Calculations on neutral antisite niobium on the titanium sublattice (site 1 of 3) in Ti3Ta2NbRu6 [P4mm] (24-atom cell) with r²SCAN yield a density of states within about 0.4 eV of the Fermi level of 1.062 states/eV per atom.